[rVV10] SnTiO₃ [No. 11], under biaxial strain of +1.2% in the (010) plane: E_strained − E_unstrained = 1.028 meV per atom, average in-plane stress (tensile positive) = 0.893 GPa
[PET-OMAD-S+D3(BJ) (machine-learned potential)] N [C2/c], +1% uniaxial strain along [001] (remark: doubtful: it relaxed to a cell whose proportions differ from the given one's by over 8%): E_strained − E_unstrained = 0.056 meV per atom, σ_uniaxial (tensile > 0) = 0.048 GPa
[r²SCAN] AgAl₃As₂Te₂ [No. 115], under biaxial strain of +0.8% in the (100) plane: E_strained − E_unstrained = 1.263 meV per atom, average in-plane stress (tensile positive) = 0.942 GPa
[r²SCAN] tetragonal Ru₂Ge₃, biaxially strained by +3% in the (001) plane, cell otherwise fixed: E_strained − E_unstrained = 34.86 meV per atom, average in-plane stress (tensile positive) = 11.36 GPa